Computed values

At the PW91 level, trigonal VS2 [P-3m1, No. 164] (remark: doubtful: it includes the strain energy of another functional's geometry) shows a ΔHf of -0.96 eV/atom.